Simulation summary

NiAu5 [C2/m] | r2SCAN | theoretical bandgap energy 0.00 eV